First-principles data

formula	system	theory	remark	result
H_i point defect near the interface of a-SiO$_{2}$ on a-InGaZnO$_{4}$	amorphous SiO$_{2}$ layer, 4.1 Å away from interface 2, bonded to 1 oxygen when the charge is +1 and to 1 silicon when it is -1	HISS	one site in one model; one charge is only metastable; not converged with the cell's size; the same calculation in HSE06 missed its lab check	(+1/-1) charge transition level above the VBM of amorphous InGaZnO$_{4}$ 4.09 eV
O vacancy with added H near the amorphous Al$_{2}$O$_{3}$/amorphous InGaZnO$_{4}$ interface	depth in a-Al$_{2}$O$_{3}$ = 5.1 Å, relative to interface 2	HISS	one site in one model; one charge is only metastable; the passivant doesn't stay bonded at the defect; includes a wider rearrangement of the stack; its depth differs with its charge; the same calculation in HSE06 missed its lab check	(+3/+2) charge transition level above the VBM of amorphous InGaZnO$_{4}$ 6.30 eV; (+3/+1) charge transition level above the VBM of amorphous InGaZnO$_{4}$ 3.84 eV